Simulation summary

Crystal, Space group, Functional, Computed smallest valence-to-conduction band separation at the same k-point [eV]
K2Li2TiSe4, P2/c, DFT-HSE06, 3.24